Calculated properties

* Sc6Y3GaN10 (space group Amm2): vdW-DF-C09 (remark: doubtful: it includes the strain energy of another functional's geometry) formation energy referenced to the I4/mmm phases of Sc3Ga2N5 and Sc3Y2N5 32.06 meV per atom
* Sc3YGaN5 (space group Cmcm): PET-MAD-S 1.6 (machine-learned potential) (remark: doubtful: the cell and its end members may not have kept one structure) formation energy referenced to the I4/mmm phases of Sc3Ga2N5 and Sc3Y2N5 58.34 meV per atom